Computed values

According to HSE06 hybrid DFT, Zn₃LaN₃ (P6₃/m) has a net magnetic moment μ of 0.00 μB/atom.

At the r2SCAN meta-GGA level, TlCsSe (P6₃mc) shows an average volume per atom of 40.7 Å3/atom.

According to HSE06 hybrid DFT, K2NaAlH6 (Fm-3m) has a net magnetic moment μ of 0.00 μB/atom.

According to r2SCAN meta-GGA, CaMoB4 (Cmmm) has an average volume per atom of 10.6 Å3/atom.